First-principles data

crystal  space group  method  result
Sc7NiCl12  R-3, no. 148  r²SCAN  shortest Ni–Sc distance 2.41 Å; shortest Sc–Cl distance 2.57 Å
TaCaSbO6  P-31c, no. 163  r²SCAN  shortest Sb–O distance 1.99 Å; shortest Ta–O distance 1.99 Å; shortest Ca–O distance 2.41 Å
GaBaTeO6  P-31c, no. 163  r²SCAN  shortest Te–O distance 1.92 Å; shortest Ga–O distance 1.98 Å; shortest Ba–O distance 2.69 Å
BeGeAsP  Cc, no. 9  r²SCAN  shortest Be–P distance 2.17 Å; shortest Be–As distance 2.26 Å; shortest Ge–P distance 2.34 Å
BiSr2SbO6  C2/m, no. 12  r²SCAN  shortest Sb–O distance 1.99 Å; shortest Bi–O distance 2.32 Å; shortest Sr–O distance 2.50 Å
SmKS2  R-3m, no. 166  r²SCAN+rVV10  shortest Sm–S distance 2.82 Å; shortest K–S distance 3.18 Å
V4Co3CaO12  P1, no. 1  r²SCAN+U  shortest V–O distance 1.79 Å; shortest Co–O distance 1.98 Å; shortest Ca–O distance 2.51 Å
LiCuVO4  Imma  r²SCAN  shortest V–O distance 1.67 Å; shortest Cu–O distance 1.96 Å; shortest Li–O distance 2.08 Å
GdCu3Fe4O12  Im-3  r²SCAN+U  shortest Cu–O distance 1.86 Å; shortest Fe–O distance 2.00 Å; shortest Gd–O distance 2.59 Å
Sc2V4O9  P2/c  r²SCAN+U  shortest V–O distance 1.94 Å; shortest Sc–O distance 2.02 Å
rosiaite (lead metaantimonate)  -  r²SCAN  shortest Sb–O distance 2.00 Å; shortest Pb–O distance 2.57 Å
Ge(PO4)F  Pnma  r²SCAN  shortest P–O distance 1.53 Å; shortest Ge–O distance 1.82 Å; shortest Ge–F distance 1.90 Å
CoSO4·H2O  C2/c  r²SCAN+U  shortest H–O distance 0.99 Å; shortest S–O distance 1.47 Å; shortest Co–O distance 2.06 Å
CdMg2Se3  Cc, no. 9  r²SCAN+rVV10  shortest Mg–Se distance 2.56 Å; shortest Cd–Se distance 2.64 Å
strontium disulfate  P-1, no. 2  r²SCAN  shortest S–O distance 1.44 Å; shortest Sr–O distance 2.48 Å
manganese selenate  Pnma, no. 62  r²SCAN+U  shortest Se–O distance 1.63 Å; shortest Mn–O distance 2.08 Å